Computed values

## Cd₄MgS₃Se₂ [P1], point defect Se_{S}⁰ (next to 1 Cd and 3 Mg), 30-atom supercell
DFT-PBEsol results
average displacement of first-nearest-neighbor atoms away from the defect site: 0.087 Å
largest displacement magnitude among host-lattice atoms: 0.094 Å

## titanium tin carbide (Ti₃SnC) [Cmcm], point defect V_{Sn}⁰, 30-atom supercell
DFT (r2SCAN) results
average displacement of first-nearest-neighbor atoms away from the defect site: -0.027 Å
largest displacement magnitude among host-lattice atoms: 0.146 Å

## tungsten molybdenum selenide (WMo₃Se₈) [Imm2], point defect W_{Mo}⁰ (site 1 of 2), 24-atom supercell
r2SCAN+rVV10 results
average displacement of first-nearest-neighbor atoms away from the defect site: 0.000 Å
largest displacement magnitude among host-lattice atoms: 0.008 Å

## CuK₂RbCs₂Sb₂ [R3̄m], point defect Cs_{K}⁰, 32-atom supercell
DFT (r2SCAN) results
average displacement of first-nearest-neighbor atoms away from the defect site: 0.059 Å
largest displacement magnitude among host-lattice atoms: 0.166 Å

## tantalum molybdenum nitride (Ta₅MoN₆) [P31m], point defect V_{Ta}⁰ (6-fold site), 36-atom supercell
DFT (r2SCAN) results
average displacement of first-nearest-neighbor atoms away from the defect site: 0.055 Å
largest displacement magnitude among host-lattice atoms: 0.134 Å

## UFe8Al4 [C2/m], neutral U-on-Fe antisite (site 2 of 2), 26-atom cell
DFT-PBEsol results
remark: doubtful
average displacement of first-nearest-neighbor atoms away from the defect site: 0.016 Å
largest displacement magnitude among host-lattice atoms: 0.482 Å

## In₅As₂Sb₃ [C2/m], point defect V_{In}⁰ (site 3 of 3), 30-atom supercell
DFT-PBEsol results
average displacement of first-nearest-neighbor atoms away from the defect site: -0.399 Å
largest displacement magnitude among host-lattice atoms: 2.068 Å

## potassium tantalum lead oxide (K₃Ta₂PbO₉) [P3̄m1], point defect V_{O}⁰ (next to 2 Ta), 30-atom supercell
DFT (r2SCAN) results
average displacement of first-nearest-neighbor atoms away from the defect site: 0.253 Å
largest displacement magnitude among host-lattice atoms: 0.253 Å

## Y-Au-Ag-Al compound YAuAgAl [F4̄3m], point defect Au_{Al}⁰, 32-atom supercell
DFT (r2SCAN) results
average displacement of first-nearest-neighbor atoms away from the defect site: 0.098 Å
largest displacement magnitude among host-lattice atoms: 0.121 Å

## Ta-W-Mo compound Ta₄WMo₃ [Pmmm], point defect V_{Mo}⁰ (site 1 of 2), 32-atom supercell
DFT (r2SCAN) results
average displacement of first-nearest-neighbor atoms away from the defect site: -0.044 Å
largest displacement magnitude among host-lattice atoms: 0.046 Å

## magnesium lanthanum ruthenium germanide (MgLaRu₂Ge₂) [P4mm], point defect Ge_{Mg}⁰, 24-atom supercell
DFT (r2SCAN) results
average displacement of first-nearest-neighbor atoms away from the defect site: 0.007 Å
largest displacement magnitude among host-lattice atoms: 0.077 Å

## Sn7Si9 [Cm], neutral Sn vacancy (site 5 of 7), 48-atom cell
DFT (r2SCAN) results
remark: doubtful: a label or description may not fit the structure that was computed
average displacement of first-nearest-neighbor atoms away from the defect site: -0.608 Å